Computed values

Q: What does DFT (LDA) give for the point defect Te_Sb in CsSnSb (space group P3m1) (1 out of 9) (remark: doubtful: it includes the strain energy of another functional's geometry)?
A: The substitution energy E_sub is -0.02 eV.

Task: estimate the DFT-PBEsol result for BaMg2Ag4 (space group I4/mmm).
Answer: density of electronic states g(E) within roughly 0.4 eV on either side of the Fermi level 0.382 states/eV per atom

Task: estimate the MACE-MPA-0 (machine-learned potential) result for the point defect O_i (q = 0) in SrInBi2 (space group P4/mmm) (pure-element reservoirs, 32-atom supercell).
Answer: formation energy -2.43 eV

Q: What does DFT (r2SCAN) give for YScPd (space group P31m)?
A: The a-axis length is 7.082 Å and the cell parameter along the c axis is 4.776 Å.

Q: What does hybrid DFT (HSE06) give for vacancy-ordered double perovskite rubidium hexachlorotitanate (space group Fm-3m)?
A: The bulk modulus B_0 is 11 GPa.

Task: estimate the SG4 result for Nb3WMo2 (space group Imma).
Answer: density of electronic states g(E) within roughly 0.4 eV on either side of the Fermi level 0.708 states/eV per atom

Q: What does optB88-vdW give for the point defect Ge_Ga (site 1 of 3) in Ca2Pt3InGa4 (space group C222) (1 out of 12)?
A: The density of electronic states g(E) within roughly 0.4 eV on either side of the Fermi level is 0.453 states/eV per atom.

Q: What does DFT (r2SCAN) give for the point defect As_S (site 2 of 2) in ZnIn2S2Se2 (space group P1) (1 out of 10)?
A: The substitution energy E_sub is 1.96 eV.

Task: estimate the DFT-PBEsol result for Ba2PtCuZn6 (space group R-3m).
Answer: c33 79.24 GPa, c44 27.60 GPa, polycrystalline Poisson's ratio ν (Hill average) 0.371, isotropic aggregate V_P 3.490 km/s, shear sound speed (polycrystalline) 1.579 km/s and θ_D from elastic constants 191.4 K

Q: What does DFT (r2SCAN) give for Ca2Pd3Pt3Al4 (space group Cmmm) (remark: doubtful)?
A: The density of electronic states g(E) within roughly 0.4 eV on either side of the Fermi level is 0.251 states/eV per atom.

Q: What does hybrid DFT (HSE06) give for the point defect Na_Sr in Sr2RuZnO6 (space group C2/m) (1 out of 8) (remark: doubtful: the cells may be in different spin or electronic states, so their differences needn't come from the stated change)?
A: The density of electronic states g(E) within roughly 0.4 eV on either side of the Fermi level is 0.026 states/eV per atom and the DOS spin polarization near E_F is 88.74 %.

Task: estimate the hybrid DFT (HSE06) result for WIrCo2(001) surface (space group Cmcm) (t_film = 8.3 Å).
Answer: calculated energy band gap 0.00 eV

Task: estimate the HISS result for PdCo2Ge2(101) surface (space group P4/mbm) (t_film = 8.8 Å) (remark: doubtful).
Answer: workfunction 4.45 eV

Q: What does r2SCAN+SOC give for the (100) surface of Ca2Pt2Ge (space group Fdd2) (4.9 Å film)?
A: The density of electronic states g(E) within roughly 0.2 eV on either side of the Fermi level is 0.496 states/eV per atom.

Q: What does MACE-MPA-0 (machine-learned potential) give for Fe2CoNi(11-20) surface (space group R3m) (t_film = 3.7 Å)?
A: The specific surface energy is 2.33 J m-2.

Task: estimate the DFT-PBEsol result for MgSiO3 (magnesium metasilicate) (space group Cm).
Answer: formation enthalpy -2.59 eV/atom
In experiments on MgSiO3 (enstatite, Pbca), the formation enthalpy is -1545.6 kJ/mol (298.15 K).

Task: estimate the hybrid DFT (HSE06) result for Mn3Rh(111) surface (space group Pm-3m) (t_film = 4.1 Å).
Answer: calculated energy band gap 0.00 eV

Task: estimate the DFT (r2SCAN) result for the point defect v_La (q = 0) in La2Ir3RhGe4 (space group P-4m2) (30-atom host supercell).
Answer: density of electronic states g(E) within roughly 0.4 eV on either side of the Fermi level 0.514 states/eV per atom

Task: estimate the SCAN result for Mg2MnGaN4(010) surface (space group Pmn2_1) (t_film = 11.4 Å).
Answer: VBM depth below vacuum 3.64 eV

Task: estimate the DFT-PBEsol result for BeHg2Te3(100) surface (space group Cmc2_1) (t_film = 13.1 Å).
Answer: VBM depth below vacuum 5.00 eV

Q: What does r2SCAN+rVV10 give for a neutral Cr vacancy in K2PbCr2O8 (space group R-3m) (26-atom cell, from the pure elements)?
A: The formation energy is 11.16 eV.

Q: What does PBEsol+D3(BJ) give for LaSbO4 (lanthanum orthoantimonate) (space group C2/c) (remark: doubtful)?
A: The harmonic average of the effective mass of holes over crystal directions is 2.011 m_0.

Q: What does SCAN+rVV10 give for RaSrCdSb2 (space group Cmc21) (remark: doubtful: it includes the strain energy of another functional's geometry)?
A: The formation enthalpy is -0.95 eV/atom.

Q: What does v2-sregTM give for Na5Cl4Br(110) surface (space group C2/m) (t_film = 7.6 Å)?
A: The electron affinity (EA) is 1.99 eV.

Q: What does hybrid DFT (HSE06) give for Cr substituting for Pt (next to 1 S, 2 Se and 3 Te) in Pt2S2SeTe (space group Cm) (1 in 12) (remark: doubtful: it includes the strain energy of another functional's geometry)?
A: The substitution energy E_sub is -0.12 eV.

Q: What does hybrid DFT (HSE06) give for K2Na2ThO4(001) surface (space group C2/m) (t_film = 7.1 Å)?
A: The VBM depth below vacuum is 3.36 eV.

Q: What does DFT-PBEsol give for PbSi2Ge2O9 (space group Ama2)?
A: The formation enthalpy is -2.12 eV/atom.

Task: estimate the DFT-PBEsol result for VMo3 (space group Immm).
Answer: mean atomic volume 14.7 A^3/atom

Q: What does WC give for Y2NiP(010) surface (space group Amm2) (t_film = 11.6 Å)?
A: The workfunction is 2.96 eV.

Task: estimate the PET-OMat-S (machine-learned potential) result for Ti substituting for Zn in kesterite Cu2ZnGeS4 (space group I-4) (1 in 4).
Answer: substitution energy E_sub -0.13 eV

Task: estimate the BLYP result for the point defect In_Ag in Au2Ag (space group Fddd) (1 out of 8) (remark: doubtful: it includes the strain energy of another functional's geometry).
Answer: substitution energy E_sub -0.11 eV

Task: estimate the vdW-DF3-opt1 result for a (11-20) film of LaYCu2Si2 (about 8 Å thick (on the ordered crystal's own axes), with Au for the outermost Cu).
Answer: calculated energy band gap 0.00 eV